trigonal Cd2SrAs2 (space group P-3m1, No. 164)
functional: DFT-PBEsol
bulk modulus: 54 GPa

tetragonal ordered Hf0.5Ti0.5C (space group I41/amd, No. 141)
functional: PET-OMAD-S (machine-learned potential)
bulk modulus: 253 GPa

tetragonal Ni2CaSi2 (space group I4/mmm, No. 139)
functional: PET-OMAD-S (machine-learned potential)
bulk modulus: 108 GPa

tetragonal ReW3 (space group P42/mmc, No. 131)
functional: DFT-r2SCAN
bulk modulus: 329 GPa

cubic BiK3
functional: DFT-PBEsol
bulk modulus: 13 GPa

cubic Tc (space group Fm-3m, No. 225)
functional: DFT-PBEsol
bulk modulus: 326 GPa
experimental value: Tc (P63/mmc): bulk modulus 281 GPa

trigonal Zn2CaP2 (space group P-3m1, No. 164)
functional: DFT-PBEsol
bulk modulus: 75 GPa

cubic ZnO (space group F-43m, No. 216), at 15 GPa
functional: DFT-PBEsol
bulk modulus: 211 GPa
experimental value: ZnO (hexagonal, P63mc) at ambient pressure: bulk modulus 143 GPa (293 K, polycrystal average from single-crystal data)

Zr2NbCN2 (space group I4mm)
functional: DFT-PBEsol
bulk modulus: 274 GPa

orthorhombic ordered Sc0.75Al0.25N (space group Imm2, No. 44)
functional: PET-OMAD-S (machine-learned potential)
bulk modulus: 169 GPa

cubic Cs2SiF6 (space group Fm-3m, No. 225)
functional: DFT-PBEsol
bulk modulus: 20 GPa

tetragonal Hg2MgS3 (space group I-4m2, No. 119)
functional: DFT-PBEsol
bulk modulus: 59 GPa